DFT results

TaNb$_{2}$In in #123; r2SCAN; interband ε2 (0.5 eV) 43; interband ε2 (0.75 eV) 52; interband ε2 (1 eV) 59; interband ε2 (1.25 eV) 43; interband ε2 (1.5 eV) 36; interband ε2 (2 eV) 28
Lu$_{3}$TlC in #221; r2SCAN; interband ε2 (0.5 eV) 22; interband ε2 (0.75 eV) 17; interband ε2 (1 eV) 14; interband ε2 (1.25 eV) 14; interband ε2 (1.5 eV) 15; interband ε2 (2 eV) 20
La$_{2}$Pd$_{6}$Ge in #12; r2SCAN; interband ε2 (3 eV) 14; interband ε2 (5 eV) 8.9
Rh$_{3}$PdSi$_{2}$ in #26; r2SCAN; interband ε2 (0.5 eV) 68; interband ε2 (0.75 eV) 59; interband ε2 (1 eV) 51; interband ε2 (1.25 eV) 32; interband ε2 (1.5 eV) 24; interband ε2 (2 eV) 19
Zr2NbIr9 in P4/mmm; r2SCAN; interband ε2 (3 eV) 27; interband ε2 (5 eV) 13
La2Ni5B4 in C2/m; r2SCAN; interband ε2 (3 eV) 13; interband ε2 (5 eV) 7.7
Rh$_{6}$In$_{2}$C in #123; r2SCAN; interband ε2 (0.5 eV) 70; interband ε2 (0.75 eV) 44; interband ε2 (1 eV) 38; interband ε2 (1.25 eV) 31; interband ε2 (1.5 eV) 39; interband ε2 (2 eV) 26
La$_{4}$RuPd$_{2}$ in #12; r2SCAN; interband ε2 (3 eV) 15; interband ε2 (5 eV) 6.7
Ti$_{2}$Rh$_{6}$H in #225; r2SCAN; interband ε2 (3 eV) 27; interband ε2 (5 eV) 7.3
C14 CeOs$_{2}$ in #194; r2SCAN; interband ε2 (0.5 eV) 79; interband ε2 (0.75 eV) 77; interband ε2 (1 eV) 72; interband ε2 (1.25 eV) 53; interband ε2 (1.5 eV) 39; interband ε2 (2 eV) 34
Zr$_{2}$NbSn in #123; r2SCAN; interband ε2 (3 eV) 18; interband ε2 (5 eV) 11
BaInSi in #194; r2SCAN; interband ε2 (0.5 eV) 10; interband ε2 (0.75 eV) 12; interband ε2 (1 eV) 6.4; interband ε2 (1.25 eV) 6.7; interband ε2 (1.5 eV) 11; interband ε2 (2 eV) 17
Li$_{13}$Cd$_{3}$ in #38; r2SCAN; interband ε2 (3 eV) 3.3; interband ε2 (5 eV) 1.5
Nb$_{4}$AlC$_{2}$ in #63; r2SCAN; interband ε2 (0.5 eV) 56; interband ε2 (0.75 eV) 42; interband ε2 (1 eV) 34; interband ε2 (1.25 eV) 25; interband ε2 (1.5 eV) 25; interband ε2 (2 eV) 22
Ba$_{2}$SrLaO$_{4}$ in #10; r2SCAN; interband ε2 (0.5 eV) 0.15; interband ε2 (0.75 eV) 1.7; interband ε2 (1 eV) 0.40; interband ε2 (1.25 eV) 0.34; interband ε2 (1.5 eV) 0.65; interband ε2 (2 eV) 0.65
PdPt$_{2}$Zn$_{4}$ in #139; r2SCAN; interband ε2 (3 eV) 9.7; interband ε2 (5 eV) 5.6
Sc6MgAg5 in Immm; r2SCAN; interband ε2 (0.5 eV) 73; interband ε2 (0.75 eV) 24; interband ε2 (1 eV) 14; interband ε2 (1.25 eV) 12; interband ε2 (1.5 eV) 10; interband ε2 (2 eV) 8.8
LaY3 in P-6m2; r2SCAN; interband ε2 (3 eV) 10; interband ε2 (5 eV) 3.2
RuPt in #59; r2SCAN; interband ε2 (0.5 eV) 120; interband ε2 (0.75 eV) 112; interband ε2 (1 eV) 136; interband ε2 (1.25 eV) 101; interband ε2 (1.5 eV) 67; interband ε2 (2 eV) 36
BaZnSi in Pmmm; r2SCAN; interband ε2 (3 eV) 12; interband ε2 (5 eV) 6.8
Ta$_{3}$Ag in #65; r2SCAN; interband ε2 (0.5 eV) 67; interband ε2 (0.75 eV) 54; interband ε2 (1 eV) 52; interband ε2 (1.25 eV) 38; interband ε2 (1.5 eV) 32; interband ε2 (2 eV) 18
LaSe$_{3}$ in #63; r2SCAN+rVV10; interband ε2 (0.5 eV) 31; interband ε2 (0.75 eV) 13; interband ε2 (1 eV) 5.7; interband ε2 (1.25 eV) 3.3; interband ε2 (1.5 eV) 2.2; interband ε2 (2 eV) 1.2
BaRhPtGe2 in I-4m2; r2SCAN; interband ε2 (0.5 eV) 32; interband ε2 (0.75 eV) 29; interband ε2 (1 eV) 22; interband ε2 (1.25 eV) 19; interband ε2 (1.5 eV) 18; interband ε2 (2 eV) 14
Mg3Rh2 in P4/mbm; r2SCAN; interband ε2 (0.5 eV) 56; interband ε2 (0.75 eV) 31; interband ε2 (1 eV) 27; interband ε2 (1.25 eV) 37; interband ε2 (1.5 eV) 24; interband ε2 (2 eV) 16